First-principles data

| compound | symmetry | method | remark | highest zone-center phonon [cm⁻¹] |
|---|---|---|---|---|
| Ge<sub>7</sub>Si<sub>5</sub> | Pm | GFN1-xTB (tight binding) | without LO-TO splitting | 433 |
| Ta<sub>4</sub>Ru<sub>2</sub>NiAl<sub>9</sub> | P4mm | PBEsol | without LO-TO splitting | 383 |
| Cs2AgRhF6 | Fm-3m | PET-MAD-S 1.6 (machine-learned potential) | without LO-TO splitting | 482 |
| CaZrTi<sub>2</sub>O<sub>7</sub> | C2 | rigid-ion Morse (force field) | doubtful: it relaxed to a cell whose proportions differ from the given one's by over 8%; without LO-TO splitting | 898 |
| CoGeNi<sub>2</sub>Si<sub>4</sub> | Pmm2 | PET-OMat-S (machine-learned potential) | without LO-TO splitting | 383 |
| PdCuAu<sub>6</sub> | I4/mmm | PET-OMat-S (machine-learned potential) | without LO-TO splitting | 177 |
| In<sub>2</sub>Ga<sub>3</sub>N<sub>3</sub>Sb<sub>2</sub> | R3m | PET-OMAD-S (machine-learned potential) | without LO-TO splitting | 676 |
| TaRh | Pm-3m | LDA | without LO-TO splitting | 98 |
| TaCoNi<sub>2</sub> | I4/mmm | EAM (force field) | without LO-TO splitting | 289 |
| TiWCo<sub>2</sub>Si<sub>4</sub> | P2/m | PET-OMat-S (machine-learned potential) | without LO-TO splitting | 437 |
| Sr<sub>2</sub>ZnN<sub>2</sub>O<sub>8</sub> | C2/m | MACE-MPA-0 (machine-learned potential) | without LO-TO splitting | 936 |
| SrFe<sub>7</sub>O<sub>12</sub> | Im-3 | MACE-MPA-0 (machine-learned potential) | without LO-TO splitting | 489 |